| Crystal | Space group | Theory | Result |
|---|---|---|---|
| NaNCO | #160 | PBEsol | hole effective mass (harmonic mean over directions) 2.442 m₀; c11 35.12 GPa; c12 13.10 GPa; c13 20.40 GPa; c33 90.75 GPa |
| ordered Na₀.₂₅Li₁.₇₅Se | #215 | PBEsol | volume per atom 19 Å³/atom |
| ordered Sc₀.₅In₀.₅N | #122 | PBEsol | lowest zone-center optical phonon frequency (negative if imaginary) 131.8 cm^-1; relative permittivity εr (electronic contribution, averaged over directions) 6.778; isotropic average of the lattice thermal conductivity tensor at 300 K 32.10 W m-1 K-1; κ_lat ⊥ c at 300 K 31.12 W m-1 K-1; κl,avg (300 K, no isotope scattering) 32.21 W m-1 K-1; mean long-wavelength refractive index 2.603 |
| AlBaSi | #187 | RPBE | calculated E_gap 0.0 eV |